Calculated properties

amorphous InGaZnO4, Ga atom (bonded to 4 O at 1.79 to 1.91 Å), defect-free, quenched sample 5; r²SCAN (remark: such values missed their lab check; a learned potential made the glass); quadrupole interaction constant C_Q of the ⁷¹Ga nucleus: 21.7 MHz; EFG tensor asymmetry: 0.75